Computed values

- nitrogen–zinc neutral-atom pair in isolation, state: lowest found, energy reference: free atoms: scalar-relativistic r²SCAN (remark: not checked against measurements) E_int at R = 0.125 Å 10066.3 eV, E_int at R = 0.15 Å 7260.7 eV, E_int at R = 0.2 Å 4111.1 eV, E_int at R = 0.25 Å 2552.9 eV, E_int at R = 0.3 Å 1707.8 eV, E_int at R = 0.35 Å 1197.2 eV
- OH-terminated amorphous TiO2 (4.1 OH nm⁻²), reaction MoCl5 → MoCl4* + Cl* at a full inhibitor layer of acetylacetone (enol) (bound by Hacac + OH* → C5H7O2* + H2O; 2.0 per nm²), simulation cell cross-section 1.46 nm²: HSE06-D3(BJ)//r²SCAN+rVV10 (remark: not checked against measurements; from a constrained structure, not a true saddle; one patch of a glass that a learned potential made; the top may be a constrained point on the way into the layer) ETS relative to the separated reactants -1.03 eV, inhibitor-induced shift in transition-state energy (inhibited minus uninhibited surface, each at its best site) 0.54 eV
- Rh (space group Fm-3m), Mg on Rh's site next to a vacancy of Rh, in the lowest form on its migration path: GGA-PBEsol (remark: this method missed its lab check) lowest eigenvalue of the elastic dipole tensor (positive for lattice expansion) -6.3 eV, intermediate principal elastic dipole component (sign convention: positive = expansive) -4.7 eV, elastic dipole tensor, max. principal value (> 0 for expansion) -2.8 eV
- amorphous indium gallium zinc oxide with an atomic ratio of In:Ga:Zn = 1:3:2, Ga atom (bonded to 4 O at 1.83 to 1.86 Å) (the lower in coupling of 2 such), undefected host, quenched structure no. 2: r²SCAN with semicore states (remark: such values missed their lab check; a learned potential made the glass) C_Q(⁷¹Ga) -7.1 MHz
- rhombohedral molybdenum(IV) sulfide, Te_S, Wyckoff 3a site, 3-fold coordinated by Mo, mean neighbour distance 2.40 Å: HSE only stable charge state 0.00 e
- aqueous [VOCl(H2O)4]⁺, distorted octahedral, doublet: B3LYP-D4/C-PCM with no outer waters length of the O–H bond to the most positive H atom 0.972 Å, vibrational ZPE 273.1 kJ mol⁻¹, ligancy of V 6
- single Pt adatom on unpassivated W-terminated WC(0001), unreacted with the surface: RPBE (remark: the same calculation in r2SCAN+rVV10 missed its lab check) adatom adsorption energy vs. free atom, sign chosen so that positive means bound 5.69 eV
- unsupported 2-cation-layer HfO2 (101) slab cleaved from the tetragonal P42/nmc phase, indices based on a 3.6 × 3.6 × 5.2 Å unit cell, bare surfaces: r²SCAN+rVV10 (remark: the same calculation in HSE06 missed its lab check; the k-mesh can miss a band edge) E_vac − E_VBM(bulk) averaged over both surfaces 7.73 eV